Q: What does DFT-PBEsol give for HfIn5 (space group No. 65)?
A: The cell volume per atom is 22.9 A^3/atom.

Task: estimate the PET-OMat-S (machine-learned potential) result for H6RhSc (space group No. 166).
Answer: bulk elastic modulus 80 GPa

Q: What does SCAN give for LuRbS2 (space group No. 194)?
A: The calculated direct band gap is 3.467 eV.

Q: What does mBJ give for AgBeO4V (space group No. 82)?
A: The electron effective mass m* is 4.46 mₑ.

Task: estimate the DFT (LDA) result for Ag2BaPt3 (space group No. 191).
Answer: density of states N(E) averaged over approximately EF ± 0.2 eV 0.364 states/eV per atom

Task: estimate the DFT (r2SCAN) result for MgS7Zn6 (space group No. 160) (remark: without LO-TO splitting).
Answer: ω_max(Γ) 409 cm⁻¹

Q: What does hybrid DFT (HSE06) give for Hf4Mg3N3Zr2 (space group No. 2)?
A: The ΔEf is -0.91 eV/atom.

Q: What does hybrid DFT (HSE06) give for Au4PdSn (space group No. 12) (remark: without LO-TO splitting)?
A: The ω_max(Γ) is 145 cm⁻¹.